{"compound": "MnFe2PdNi8", "space_group": "Pmmm, #47", "method": "MACE-MPA-0 (machine-learned potential)", "bulk elastic modulus [GPa]": 193}